{"compound": "gallium(III) phosphide", "space_group": "F4̄3m", "system": "under [100] uniaxial tensile stress", "method": "r2SCAN", "transverse strain (along [010], at 15% tensile strain) [%]": -3.2, "transverse strain (along [010], at 17.5% tensile strain) [%]": -3.5, "transverse strain (along [010], at 20% tensile strain) [%]": -3.7, "transverse strain (along [010], at 22.5% tensile strain) [%]": -3.9, "transverse strain (along [010], at 25% tensile strain) [%]": -4.0, "transverse strain (along [010], at 27.5% tensile strain) [%]": -4.2}
{"compound": "gallium(III) arsenide", "space_group": "F4̄3m", "system": "periodically ordered alloy containing 1 P_As per 4 As lattice sites, cell formula Ga₄As₃P, SG P4̄3m, charge 0, tensile axis [111], other σ_ij = 0", "method": "r2SCAN", "transverse strain (perpendicular to the load and to [1-10], at 15% tensile strain) [%]": -1.4, "transverse strain (perpendicular to the load and to [1-10], at 17.5% tensile strain) [%]": -1.3}
{"compound": "gallium(III) oxide", "space_group": "C2/m", "system": "monoclinic β-gallia structure with a > c > b and β = 104°, tensile loading in the [001] direction, all other stresses zero", "method": "r2SCAN", "transverse strain (perpendicular to the load and to [010], at 8.1% tensile strain) [%]": -6.8, "transverse strain (perpendicular to the load and to [010], at 8.4% tensile strain) [%]": -7.7, "transverse strain (perpendicular to the load and to [010], at 8.8% tensile strain) [%]": -8.5, "transverse strain (perpendicular to the load and to [010], at 10% tensile strain) [%]": -10.9}
{"compound": "niobium metal", "space_group": "Im3̄m", "system": "under [100] uniaxial tensile stress", "method": "r2SCAN", "remark": "past the first instability in r2SCAN", "transverse strain (along [010], at 7.5% tensile strain) [%]": -2.3, "transverse strain (along [010], at 10% tensile strain) [%]": -3.0, "transverse strain (along [010], at 12.5% tensile strain) [%]": -3.6, "transverse strain (along [010], at 15% tensile strain) [%]": -4.3, "transverse strain (along [010], at 17.5% tensile strain) [%]": -5.0, "transverse strain (along [010], at 18.8% tensile strain) [%]": -5.5}